Crystal  Symmetry  Case  Method  Result
Ag<sub>3</sub>In<sub>3</sub>Bi<sub>2</sub>  Pm  +2% biaxial strain in the (001) plane  PBEsol  electronic density of states near the Fermi level (within about 0.2 eV) 0.393 states/eV per atom; strain energy -0.334 meV/atom; mean biaxial stress (tension positive) 0.141 GPa
Ta3Nb3AsP5  Cm  -3.6% uniaxial strain along [001], other dimensions held  PBEsol  strain energy 24.16 meV/atom; σ (uniaxial, tension positive) -13.76 GPa